DFT results

Q: What does MACE-MPA-0 (machine-learned potential) give for Be4TeS7 in #216 (remark: without LO-TO splitting)?
A: The highest optical phonon frequency at Γ is 619 1/cm.

Q: What does rev-vdW-DF2 give for CaTiCo10 in #191 (remark: doubtful)?
A: The total magnetic moment per atom is 1.1 μB per atom.